DFT results

| Crystal | Case | Theory | Remark | Result |
|---|---|---|---|---|
| gaseous MgCl(NiPr2) | name: chloro(diisopropylamido)magnesium | ωB97M-V//ωB97X-D3(BJ) | - | N 2p share of the orbital emptied by vertical ionization 77 %; H 1s share of the orbital emptied by vertical ionization 10 %; C 2p share of the orbital emptied by vertical ionization 8 %; root-mean-square radius of the orbital emptied by vertical ionization 1.5 Å |
| gaseous WCl5(NiPr2) | name: pentachloro(diisopropylamido)tungsten | ωB97M-V//ωB97X-D3(BJ) | - | N 2p share of the orbital emptied by vertical ionization 46 %; Cl 3p share of the orbital emptied by vertical ionization 26 %; W 5d share of the orbital emptied by vertical ionization 13 %; C 2p share of the orbital emptied by vertical ionization 12 %; root-mean-square radius of the orbital emptied by vertical ionization 2.1 Å |
| gaseous Mn(OH)(Me-amd) | name: (N,N'-dimethylacetamidinato)(hydroxo)manganese | ωB97M-V//ωB97X-D3(BJ) | spin-contaminated | N 2p share of the orbital emptied by vertical ionization 85 %; H 1s share of the orbital emptied by vertical ionization 10 %; root-mean-square radius of the orbital emptied by vertical ionization 1.8 Å |